Calculated properties

compound, space group, system, functional, result
SiC, P63mc, "interstitial N at the Si core of the basal 30° Shockley partial, 4H polytype, Burgers vector 1/3⟨1-100⟩, line along ⟨11-20⟩, glide plane (0001), core structure: glide set, with its core atoms paired along the line, one defect per 12.3 Å of line", r2SCAN, "distance from N to its nearest atom (at the core, charge +1) 1.45 Å; Löwdin charge of N (at the core, charge +1) -0.73 e; distance of its best site from the core's centre (charge +1) 1.3 Å; excess Voronoi volume of its best site in the clean core (charge +1) 2.5 %"
ZnO, P63mc, "N on O's site at the threading mixed (a+c) dislocation, Burgers vector 1/3⟨11-23⟩, line along [0001], glide plane (1-100), lowest core structure found, one defect per 10.4 Å of line", r2SCAN, "distance from N to its nearest atom (in the bulk, charge 0) 1.95 Å; Löwdin charge of N (in the bulk, charge 0) -1.40 e; Hirshfeld moment of N (in the bulk, charge 0) 0.48 μB; relaxation volume (in the bulk, charge 0) 0.2 Å³"
ZnS, F-43m, "N on S's site at the perfect screw dislocation, Burgers vector 1/2⟨110⟩, line along ⟨110⟩, core structure: shuffle set, in the middle of a six-membered ring, one defect per 15.2 Å of line", r2SCAN, "distance from N to its nearest atom (in the bulk, charge -1) 1.95 Å; Löwdin charge of N (in the bulk, charge -1) -1.64 e"